Q: What does r2SCAN give for monoclinic GaTaO4 (C2/m)?
A: The avg. on-site spring constant k of Ga is 259 N/m, the avg. on-site spring constant k of Ta is 660 N/m and the avg. on-site spring constant k of O is 262 N/m.

Q: What does r2SCAN+U give for triclinic MnV(PO4)2F2 (P-1)?
A: The avg. on-site spring constant k of Mn is 333 N/m, the avg. on-site spring constant k of V is 519 N/m, the avg. on-site spring constant k of P is 927 N/m, the avg. on-site spring constant k of O is 350 N/m and the avg. on-site spring constant k of F is 141 N/m.

Task: estimate the r2SCAN result for monoclinic BaCaGaF7 (P2/c).
Answer: avg. on-site spring constant k of Ba 92 N/m, avg. on-site spring constant k of Ca 144 N/m, avg. on-site spring constant k of Ga 392 N/m and avg. on-site spring constant k of F 113 N/m

Q: What does r2SCAN give for orthorhombic RbClO4 (Pnma)?
A: The avg. on-site spring constant k of Rb is 33 N/m, the avg. on-site spring constant k of Cl is 1328 N/m and the avg. on-site spring constant k of O is 346 N/m.

Q: What does r2SCAN give for Ba5V3O12Cl (P63/m)?
A: The avg. on-site spring constant k of Ba is 94 N/m, the avg. on-site spring constant k of V is 823 N/m, the avg. on-site spring constant k of O is 219 N/m and the avg. on-site spring constant k of Cl is 45 N/m.

Task: estimate the r2SCAN result for trigonal AgRuF6 (P-31c).
Answer: avg. on-site spring constant k of Ag 63 N/m, avg. on-site spring constant k of Ru 812 N/m and avg. on-site spring constant k of F 148 N/m

Task: estimate the r2SCAN result for YSi3N5 (P212121).
Answer: avg. on-site spring constant k of Y 152 N/m, avg. on-site spring constant k of Si 592 N/m and avg. on-site spring constant k of N 407 N/m

Task: estimate the r2SCAN+U result for TiVF6 (R-3).
Answer: avg. on-site spring constant k of Ti 463 N/m, avg. on-site spring constant k of V 264 N/m and avg. on-site spring constant k of F 127 N/m

Q: What does r2SCAN+rVV10 give for monoclinic CsSnCl3?
A: The avg. on-site spring constant k of Cs is 28 N/m, the avg. on-site spring constant k of Sn is 105 N/m and the avg. on-site spring constant k of Cl is 49 N/m.

Q: What does r2SCAN give for CaAl2O4 (P21/c)?
A: The avg. on-site spring constant k of Ca is 116 N/m, the avg. on-site spring constant k of Al is 469 N/m and the avg. on-site spring constant k of O is 275 N/m.

Task: estimate the r2SCAN result for orthorhombic MgP2 (Cmce).
Answer: avg. on-site spring constant k of Mg 70 N/m and avg. on-site spring constant k of P 173 N/m

Task: estimate the r2SCAN+rVV10 result for triclinic Cu(SCN)2 (P-1).
Answer: avg. on-site spring constant k of Cu 163 N/m, avg. on-site spring constant k of C 762 N/m, avg. on-site spring constant k of N 656 N/m and avg. on-site spring constant k of S 226 N/m